{"formula": "AlGeSi₂", "sg": "Cm, No. 8", "xc": "rMS-RPBEl", "formation energy [eV/atom]": 0.26}